Calculated properties

A neutral yttrium-site vacancy (site 2 of 3) in Y₃Sc₄AlN₈ [P2, #3] (32-atom host supercell) was studied in AK13 (remark: doubtful: the moment doesn't fit the electron count, so bands are partly filled on this k-mesh), where its total spin moment per cell equals 2.441 μB and its maximum site-projected spin moment equals 0.291 μB.
Within DFT-LDA, the neutral boron self-interstitial in GaAlBN₃ [Cmc2₁, #36] (24-atom host supercell) is found to have a total spin moment per cell of 1 μB and a maximum site-projected spin moment of 0.230 μB.
Cu substituting for Si in CdSiP2 [I-42d] (1 in 10) was studied in r2SCAN meta-GGA (remark: doubtful: the moment doesn't fit the electron count, so bands are partly filled on this k-mesh), where its total spin moment per cell equals 0.750 μB and its maximum site-projected spin moment equals 0.117 μB.
Within rVV10, a molybdenum-for-hafnium substitution in 1T-HfSe₂ (1/9 substitution) (remark: doubtful: the moment doesn't fit the electron count, so bands are partly filled on this k-mesh) is found to have a total spin moment per cell of 2.116 μB and a maximum site-projected spin moment of 1.517 μB.
Within WC, a neutral chlorine-site vacancy (5-fold site) in Cs₂InCl₅ [I4mm, #107] (32-atom host supercell) is found to have a total spin moment per cell of 1 μB and a maximum site-projected spin moment of 0.542 μB.
A gallium-for-silicon substitution in Sr₂SiCN₄ [C2/m, #12] (1/4 substitution) was studied in PBEsol+D3, where its total spin moment per cell equals 1 μB and its maximum site-projected spin moment equals 0.337 μB.
Within HISS, a bromine-for-oxygen substitution (2-fold site) in MgV₂O₆ [C2/m, #12] (1/36 substitution) is found to have a total spin moment per cell of 1 μB and a maximum site-projected spin moment of 0.770 μB.
A lead-for-gallium substitution (site 2 of 3) in ScIn₂Ga₃N₆ [P3m1, #156] (16.7% Pb-doped) was studied in DSH (remark: doubtful), where its total spin moment per cell equals 0.500 μB and its maximum site-projected spin moment equals 0.186 μB.